Simulation summary

Q: What does PBEsol on HSE06 geometries give for the V(Ga)-F(i) complex in GaN (gallium mononitride) (charge +1, spin 3/2, about C3v symmetry, nucleus: F with 1 N at 1.46 Å, part of the defect, 2.58 Å from the atom with the most spin) (remark: a state with opposed spins is lower; the ground state is unsure; in a test radical the isotropic part was over 25% off the all-electron value)?
A: The isotropic ¹⁹F hyperfine coupling a is 155 MHz and the axial ¹⁹F hyperfine coupling b (A∥ = a + 2b) is -16.0 MHz.

Q: What does DD-PBE0 on HSE06 geometries give for the F(O)-V(Ga) complex in monoclinic gallium sesquioxide (charge -1, spin 1/2, on the Ga site with 4 O at a mean 1.84 Å and the O site with 3 Ga at a mean 1.91 Å, about Cs symmetry, nucleus: F with 2 Ga at 1.95 to 1.96 Å, part of the defect, 6.31 Å from the atom with the most spin)?
A: The isotropic ¹⁹F hyperfine coupling a is 0.29 MHz, the axial ¹⁹F hyperfine coupling b (A∥ = a + 2b) is -0.22 MHz and the net spin on the atom (in its Voronoi cell) is 0.000 electrons.

Q: What does PBEsol on HSE06 geometries give for the F(O)-H(i) complex in monoclinic hafnium(IV) oxide (P21/c, No. 14) (charge -1, spin 1/2, on the O site with 3 Hf at a mean 2.08 Å, about C1 symmetry, nucleus: F with 1 H at 2.14 Å and 3 Hf at 2.18 to 2.27 Å, part of the defect, 2.19 Å from the atom with the most spin) (remark: this charge is never the stable one; in a test radical the isotropic part was over 25% off the all-electron value)?
A: The isotropic ¹⁹F hyperfine coupling a is 15.8 MHz and the axial ¹⁹F hyperfine coupling b (A∥ = a + 2b) is 5.04 MHz.

Q: What does hybrid DFT (HSE06) give for F on O's site next to a vacancy of Al in α-Al2O3 (R-3c) (charge -1, spin 1/2, about C1 symmetry, nucleus: F with 3 Al at 1.84 to 2.05 Å, part of the defect, 3.1 Å from the atom with the most spin) (remark: in a test radical the isotropic part was over 25% off the all-electron value)?
A: The isotropic ¹⁹F hyperfine coupling a is -1.29 MHz and the axial ¹⁹F hyperfine coupling b (A∥ = a + 2b) is 3.53 MHz.

Task: estimate the r²SCAN on HSE06 geometries result for the B(Si)-F(O) complex in low quartz (silicon(IV) oxide) (charge -1, spin 1/2, about C1 symmetry, nucleus: F with 1 B at 1.48 Å, part of the defect, 2.1 Å from the atom with the most spin) (remark: this charge is never the stable one; in a test radical the isotropic part was over 25% off the all-electron value).
Answer: isotropic ¹⁹F hyperfine coupling a 1070 MHz and axial ¹⁹F hyperfine coupling b (A∥ = a + 2b) 123 MHz

Task: estimate the PBEsol on HSE06 geometries result for the Au(Si)-F(i) complex in Si (elemental silicon) (charge -1, spin 1/2, about Cs symmetry, nucleus: F with 1 Si at 1.63 Å, part of the defect, 2.67 Å from the atom with the most spin) (remark: a mean over unlike nuclei or directions; sensitive to the k-mesh; rough, as it's sensitive to the k-mesh; in a test radical the isotropic part was over 25% off the all-electron value).
Answer: isotropic ¹⁹F hyperfine coupling a 30.6 MHz and axial ¹⁹F hyperfine coupling b (A∥ = a + 2b) 4.70 MHz

Q: What does r²SCAN on HSE06 geometries give for F on O's site next to interstitial F in InGaZnO4 (P2/m) (Ga and Zn ordered in rows, charge +2, spin 1, on the O site with 2 Ga and 2 Zn at a mean 1.99 Å, about C1 symmetry, nucleus: F with 1 Ga at 1.84 Å, part of the defect, 5.86 Å from the atom with the most spin) (remark: the defect's images may have set the spin's place; in a test radical the isotropic part was over 25% off the all-electron value)?
A: The isotropic ¹⁹F hyperfine coupling a is 0.05 MHz and the axial ¹⁹F hyperfine coupling b (A∥ = a + 2b) is -0.99 MHz.

Task: estimate the hybrid DFT (HSE06) result for F on O's site next to a vacancy of N in Si2N2O (Cmc21) (charge +1, spin 1/2, about C1 symmetry, nucleus: F with 1 Si at 1.66 Å, part of the defect, 3.23 Å from the atom with the most spin) (remark: this charge is never the stable one; in a test radical the isotropic part was over 25% off the all-electron value).
Answer: isotropic ¹⁹F hyperfine coupling a 120 MHz and axial ¹⁹F hyperfine coupling b (A∥ = a + 2b) 16.5 MHz

Task: estimate the r²SCAN on HSE06 geometries result for the F(C)-V(Si) complex in 4H-carborundum (P63mc, No. 186) (4H polytype, charge +2, spin 3/2, on the hexagonal site of Si and the quasi-cubic site of C, about Cs symmetry, nucleus: F with 2 Si at 1.89 to 1.90 Å, part of the defect, 3.29 Å from the atom with the most spin) (remark: a state with opposed spins is lower; not HSE06's ground state; in a test radical the isotropic part was over 25% off the all-electron value).
Answer: isotropic ¹⁹F hyperfine coupling a 7.41 MHz and axial ¹⁹F hyperfine coupling b (A∥ = a + 2b) 4.62 MHz

Q: What does r²SCAN on HSE06 geometries give for the F(i)-F(i) complex in bixbyite diindium trioxide (Ia-3, No. 206) (charge -1, spin 1/2, about C1 symmetry, nucleus: F with 3 In at 2.19 to 2.26 Å and 3 O at 2.45 to 2.48 Å, part of the defect, 5.3 Å from the atom with the most spin) (remark: in a test radical the isotropic part was over 25% off the all-electron value)?
A: The isotropic ¹⁹F hyperfine coupling a is 0.48 MHz and the axial ¹⁹F hyperfine coupling b (A∥ = a + 2b) is 2.50 MHz.

Task: estimate the hybrid DFT (HSE06) result for a vacancy of Ge next to interstitial F in zinc-blende SiGe (F-43m) (an ordered alloy, charge -2, spin 1/2, about Cs symmetry, nucleus: F with 1 Si at 1.62 Å, part of the defect, 2.77 Å from the atom with the most spin) (remark: rough, as it's sensitive to the k-mesh; in a test radical the isotropic part was over 25% off the all-electron value).
Answer: isotropic ¹⁹F hyperfine coupling a -0.86 MHz and axial ¹⁹F hyperfine coupling b (A∥ = a + 2b) 13.7 MHz

Task: estimate the DD-PBE0 on HSE06 geometries result for the F(O) defect in α-quartz germanium(IV) oxide (P3121, No. 152) (charge 0, spin 1/2, about C1 symmetry, nucleus: F with 1 Ge at 1.74 Å, part of the defect, 2.49 Å from the atom with the most spin) (remark: this charge is never the stable one).
Answer: isotropic ¹⁹F hyperfine coupling a 736 MHz, axial ¹⁹F hyperfine coupling b (A∥ = a + 2b) 110 MHz and net spin on the atom (in its Voronoi cell) 0.102 electrons